Calculated properties

[HSE06 ΔSCF on r2SCAN geometries] monoclinic HfO₂ in #14, Mg–Sn defect pair (Mg_Hf–Sn_Hf), charge -2, atom: O with 2 Hf at 2.09 to 2.21 Å, 1 Sn at 2.12 Å and 1 Mg at 2.28 Å, 2.1 Å from the defect (remark: such values missed their lab check): ΔE_B(O 1s) relative to the same site in the perfect lattice = -0.79 eV, ΔE_B(O 1s) relative to the perfect-crystal O site average = -0.53 eV
[RPBE on rescaled rev-vdW-DF2 geometries] F diffusion into the stepped Ir(211) surface, the most weakly bound atom of an adsorbed layer of 9.6 F atoms/nm² (7 per cell), with the others left on the surface, from its most stable site up to 2.15 Å deep to that 2.15 to 4.3 Å deep (remark: not checked against measurements; metastable, as a structure with a displaced host atom lies over 1 eV lower; a lower minimum on the outer side makes the barrier from there higher; the saddle leads to a state with a displaced host atom): E_a (overall, without ZPE) = 0.68 eV
[ωB97M-V//ωB97X-D3(BJ)] the gas-phase protolysis Pt(MeCp)(CH3)3 + CH3SH → Pt(CH3S)(CH3)3 + MeCpH, MeCpH: 1-methylcyclopentadiene (remark: this method missed its lab check on transition metals' reaction enthalpies): 298 K reaction enthalpy = 90.2 kJ mol⁻¹, Gibbs free energy of reaction at 100 °C and 1 bar = 81.5 kJ mol⁻¹, Gibbs free energy of reaction at 200 °C and 1 bar = 79.1 kJ mol⁻¹, Gibbs free energy of reaction at 300 °C and 1 bar = 76.8 kJ mol⁻¹, Gibbs free energy of reaction at 400 °C and 1 bar = 74.5 kJ mol⁻¹
[r2SCAN on r2SCAN+rVV10 geometries] a free-standing (-111) film of 6 cation layers cut from monoclinic (P21/c) Hf0.5Zr0.5O2, Hf and Zr in alternate planes, with 2 H2O taken up on each face, doped with 2 Y for Hf and 1 O vacancy per 44 Å² cell, dopants in the outermost cation layer at the face with the higher vacuum level before doping (remark: not checked against measurements; sensitive to the arrangement of H): Δ(ΔE_vac) on doping (higher minus lower vacuum-level face of the undoped film) = -1.48 eV
[LAK on r2SCAN geometries] non-crystalline In-Zn oxide of metal composition In:Zn = 1:5, Zn atom (bonded to 5 O; 3.72 Å from the defect) at interstitial H (charge -1; as H on metal; nearest metals Zn at 1.6 Å, Zn at 1.8 Å, Zn at 2.2 Å, Zn at 3.3 Å and Zn at 3.3 Å) (remark: such values missed their lab check; a learned potential made the glass; usually not the lowest form at this charge; includes a lasting rearrangement of the glass): ⁶⁷Zn quadrupole coupling constant (C_Q) = 10.1 MHz
[r2SCAN+rVV10] antimony adatom on zirconium (0001) (remark: not checked against measurements; the slab's magnetism may be an artefact): atomic adsorption energy with respect to the isolated atom (negative means binding) = -4.632 eV
[rev-vdW-DF2 on r2SCAN+rVV10 geometries] amorphous Y2Si2O7, reaction Si-O + NH3 → Si-NH2 + H-O of one molecule with one Si-O bond, at one 1.64 Å bond picked as typical, with the attacked Si bonded to 4 O, and the leaving O to 2 Si and 1 Y at angles of 101° and 121° to the bond (remark: barely checked against measurements; a learned potential made the glass; other bonds change too; probably about 0.2 eV too low, to judge by coupled cluster on molecules; the search is unsure in glasses with a metal; the highest of 2 saddles): barrier height from the molecule's lowest-energy configuration adjacent to the bond = 0.18 eV
[LAK with a full core hole on r2SCAN geometries] non-crystalline In-Ga oxide of metal composition In:Ga = 2:1, O atom (neighbours Ga at 1.90 Å (which has 4 O), In at 2.12 Å (6 O), In at 2.17 Å (6 O), In at 2.26 Å (6 O)), defect-free, quenched sample 6, 1 eV broadening, energy scale calibrated to ZnO's measured peak (remark: not checked against measurements; a learned potential made the glass): O K-edge XANES peak height (absolute cross section, peak 1 of 3) = 1.24 Mb, peak absorption cross section at the oxygen K edge (2nd peak out of 3) = 1.04 Mb, O K-edge XAS peak height (absolute cross section, 3rd of 3 peaks) = 0.36 Mb